Hf substituting for Zr in Rb2ZrCl2I4 (C2/m) (1 in 4) was studied in PBEsol, where its substitutional energy equals 0.04 eV.
HfZr2S6 (11-20) (P-3m1) (7.0 Å slab) was studied in PBEsol, where its valence band maximum below the vacuum level equals 5.58 eV.
Within r2SCAN, cobalt (111) (Fm-3m) (6.0 Å slab) is found to have a net magnetic moment μ of 1.86 μ_B/atom.
Within PET-OMat-S (machine-learned potential), PtAu5Sn6Sb6 (P1) (middle pair) (remark: doubtful: the cells may differ in a second way, such as a distortion that only some of them made, so their differences needn't come from the stated change) is found to have an energy change ΔE on forming the pair from isolated defects of 0.012 eV.
A neutral As vacancy in TeAsI (P21/m) (24-atom cell) was studied in LDA (remark: doubtful), where its total spin magnetic moment of the cell equals 0.415 μB and its maximum atom-resolved spin moment equals 0.083 μB.
LuAuIn (10-10) (P-62m) (20.0 Å slab) was studied in r2SCAN, where its specific surface energy equals 1.38 J/m².
Neutral interstitial O (O_i) in barium cuprate (P3_121) (supercell size: 36 atoms) was studied in v2-sregTM, where its D(E) averaged from about 0.4 eV below to about 0.4 eV above EF equals 0.442 states/eV per atom.
Pb3Sn2S3Se2 (110) (I4mm) (11.8 Å slab) was studied in HSE06, where its calculated minimum vertical band gap equals 1.690 eV.